Simulation summary

monoclinic In2Te2Se (space group Cc, #9) by r2SCAN+rVV10 => bulk modulus 25 GPa